{"formula": "ordered Hf₀.₂₅Zr₀.₂₅Ti₀.₅N", "sg": "P4/mmm", "xc": "DFT (PBEsol)", "lattice constant a [Å]": 3.109, "lattice constant c [Å]": 8.760, "density [g/cm³]": 8.264, "mean distance to the nearest neighbour [Å]": 2.181}
{"formula": "Al3InP4", "sg": "P-43m", "xc": "RPBE", "remark": "doubtful: it includes the strain energy of another functional's geometry", "energy of mixing from InP and AlP in the F-43m structure [meV/atom]": 14.31}
{"formula": "calcium molybdenum oxide", "sg": "I4₁/amd", "case": "with the lattice vectors of CaCrO₄", "xc": "DFT (PBEsol)", "mean distance to the nearest neighbour [Å]": 1.842, "mean distance from the Mo site to its 4 nearest neighbours [Å]": 1.755}
{"formula": "NiAl", "sg": "P-6m2", "case": "on the lattice of AgAl", "xc": "DFT (PBE)", "lowest optical phonon at the zone centre (negative if imaginary) [cm⁻¹]": 104.6}
{"formula": "ScLiGe", "sg": "P6₃mc", "xc": "DFT (PBEsol)", "formation energy [eV per atom]": -0.68}
{"formula": "NbWSi4", "sg": "Cmmm", "xc": "PET-OMat-S (machine-learned potential)", "lowest optical phonon at the zone centre (negative if imaginary) [cm⁻¹]": 163.4}
{"formula": "TiCuAl", "sg": "I4mm", "xc": "DFT-LDA", "volume [Å³ per atom]": 13.6}
{"formula": "2H-CuInO2", "sg": "P63/mmc", "xc": "DFT (PBEsol)", "shear modulus (Hill average) [GPa]": 36.58, "Young's modulus (Hill average) [GPa]": 100.6, "elastic constant C11 [GPa]": 179.0, "elastic constant C12 [GPa]": 78.00, "elastic constant C13 [GPa]": 108.4}